Calculated properties

## WMo2Ga8 (C2/m)
r2SCAN meta-GGA results
sunlight absorbed by an opaque piece: 50 %
daylight through a 10 nm film: 17 %
width of hyperbolic range: 0.00 eV
mean interband ε2 from 800 to 2500 nm: 11

## LaNiN3 (Cmmm)
r2SCAN meta-GGA results
sunlight absorbed by an opaque piece: 54 %
daylight through a 10 nm film: 35 %
width of hyperbolic range: 0.00 eV
mean interband ε2 from 800 to 2500 nm: 23

## Sc4CON2 (I4/mmm, no. 139)
r2SCAN meta-GGA results
sunlight absorbed by an opaque piece: 68 %
daylight through a 10 nm film: 50 %
width of hyperbolic range: 0.00 eV
mean interband ε2 from 800 to 2500 nm: 6.1

## Na2Sc2Sb2O (I4/mmm)
r2SCAN meta-GGA results
sunlight absorbed by an opaque piece: 68 %
daylight through a 10 nm film: 54 %
width of hyperbolic range: 0.00 eV
mean interband ε2 from 800 to 2500 nm: 6.2

## BaSrCuGe3 (Fmmm, no. 69)
r2SCAN meta-GGA results
sunlight absorbed by an opaque piece: 56 %
daylight through a 10 nm film: 29 %
width of hyperbolic range: 0.00 eV
mean interband ε2 from 800 to 2500 nm: 16

## InSnSe (P-3m1, no. 164)
r2SCAN+rVV10 results
sunlight absorbed by an opaque piece: 67 %
daylight through a 10 nm film: 41 %
width of hyperbolic range: 0.00 eV
mean interband ε2 from 800 to 2500 nm: 1.5

## SiAsPo3 (R-3, no. 148)
r2SCAN+rVV10 results
sunlight absorbed by an opaque piece: 41 %
daylight through a 10 nm film: 14 %
width of hyperbolic range: 0.00 eV
mean interband ε2 from 800 to 2500 nm: 24

## Rh2MoO6 (P42/mnm, no. 136)
r2SCAN meta-GGA results
sunlight absorbed by an opaque piece: 60 %
daylight through a 10 nm film: 39 %
width of hyperbolic range: 0.00 eV
mean interband ε2 from 800 to 2500 nm: 6.1

## Y2ScAlC (P4/mmm, no. 123)
r2SCAN meta-GGA results
sunlight absorbed by an opaque piece: 53 %
daylight through a 10 nm film: 23 %
width of hyperbolic range: 0.00 eV
mean interband ε2 from 800 to 2500 nm: 17

## Hg5Te4Se (R3m, no. 160)
r2SCAN+rVV10 results
sunlight absorbed by an opaque piece: 65 %
daylight through a 10 nm film: 37 %
width of hyperbolic range: 0.00 eV
mean interband ε2 from 800 to 2500 nm: 4.7

## SrFe2C2 (I4/mmm, no. 139)
r2SCAN meta-GGA results
sunlight absorbed by an opaque piece: 55 %
daylight through a 10 nm film: 40 %
width of hyperbolic range: 0.00 eV
mean interband ε2 from 800 to 2500 nm: 27

## Ba6Pb2NF (Fm-3m)
r2SCAN+rVV10 results
sunlight absorbed by an opaque piece: 60 %
daylight through a 10 nm film: 35 %
mean interband ε2 from 800 to 2500 nm: 13

## Y3In3HfTe8 (R-3m, no. 166)
r2SCAN+rVV10 results
sunlight absorbed by an opaque piece: 64 %
daylight through a 10 nm film: 38 %
width of hyperbolic range: 0.00 eV
mean interband ε2 from 800 to 2500 nm: 1.2

## Hg4TeSe2S (I-42m, no. 121)
r2SCAN+rVV10 results
sunlight absorbed by an opaque piece: 68 %
daylight through a 10 nm film: 42 %
width of hyperbolic range: 0.00 eV
mean interband ε2 from 800 to 2500 nm: 4.3

## CuInSe2 (P-4m2, no. 115)
r2SCAN+rVV10 results
sunlight absorbed by an opaque piece: 72 %
daylight through a 10 nm film: 57 %
width of hyperbolic range: 0.00 eV
mean interband ε2 from 800 to 2500 nm: 3.1

## CaAsP2 (P-1, no. 2)
r2SCAN meta-GGA results
sunlight absorbed by an opaque piece: 63 %
daylight through a 10 nm film: 40 %
width of hyperbolic range: 0.00 eV
mean interband ε2 from 800 to 2500 nm: 1.4

## EuMn2Sb2 (P-3m1, no. 164)
r2SCAN+rVV10 results
sunlight absorbed by an opaque piece: 63 %
daylight through a 10 nm film: 37 %
width of hyperbolic range: 0.00 eV
mean interband ε2 from 800 to 2500 nm: 5.1

## DyPdAs (Pnma, no. 62)
r2SCAN meta-GGA results
sunlight absorbed by an opaque piece: 55 %
daylight through a 10 nm film: 24 %
width of hyperbolic range: 0.00 eV
mean interband ε2 from 800 to 2500 nm: 11

## BiGeTe3 (C2/m, no. 12)
r2SCAN+rVV10 results
sunlight absorbed by an opaque piece: 38 %
daylight through a 10 nm film: 10 %
width of hyperbolic range: 0.00 eV
mean interband ε2 from 800 to 2500 nm: 23

## LaPdBi (P63/mmc)
r2SCAN+rVV10 results
sunlight absorbed by an opaque piece: 50 %
daylight through a 10 nm film: 28 %
width of hyperbolic range: 0.00 eV
mean interband ε2 from 800 to 2500 nm: 15

## Cs2HgGaI3 (Immm, no. 71)
r2SCAN+rVV10 results
sunlight absorbed by an opaque piece: 75 %
daylight through a 10 nm film: 87 %
width of hyperbolic range: 0.19 eV
mean interband ε2 from 800 to 2500 nm: 4.1

## Lu2Ta2O7 (Fd-3m)
r2SCAN meta-GGA results
sunlight absorbed by an opaque piece: 74 %
daylight through a 10 nm film: 86 %
mean interband ε2 from 800 to 2500 nm: 10

## Co2GeSi (P21, no. 4)
r2SCAN meta-GGA results
sunlight absorbed by an opaque piece: 53 %
daylight through a 10 nm film: 26 %
width of hyperbolic range: 0.00 eV
mean interband ε2 from 800 to 2500 nm: 28

## NiGeSe (Pca21, no. 29)
r2SCAN meta-GGA results
sunlight absorbed by an opaque piece: 45 %
daylight through a 10 nm film: 13 %
width of hyperbolic range: 0.00 eV
mean interband ε2 from 800 to 2500 nm: 17